Calculated properties

Crystal & Symmetry & System & Theory & Remark & Result \\
\hline
C$_{18}$H$_{14}$N$_{2}$S$_{4}$ & No. 14 & biaxial ε$_{∥}$ = +1%, (100) plane & r2SCAN+D3(BJ) & doubtful & electron band mass 3.44 m_0 \\
Cu$_{2}$SiSe$_{3}$ & No. 9 & ε$_{biax}$ = +2.25% in the (010) plane, all other strains zero & r²SCAN & - & ⟨d$_{NN}$⟩ 2.344 Å; shortest Si–neighbor distance in the first coordination shell 2.279 Å; longest Si bond length in the first coordination shell 2.452 Å \\
C$_{3}$H$_{6}$S & No. 14 & at a pressure of 3 GPa & rVV10 & - & unit-cell parameter a 9.359 Å; cell parameter along the c axis 9.621 Å; ρ$_{calc}$ 1.488 g/cm3; ⟨d$_{NN}$⟩ 1.152 Å; shortest C–neighbor distance in the first coordination shell 1.095 Å; longest C bond length in the first coordination shell 1.104 Å \\
CuTa$_{2}$O$_{6}$ & No. 136 & -1.5% uniaxial strain parallel to [110] & r²SCAN & - & largest on-site spin moment 0.735 μ_B; E$_{strained}$ − E$_{unstrained}$ 0.110 meV/atom; uniaxial stress (tension positive) 1.137 GPa \\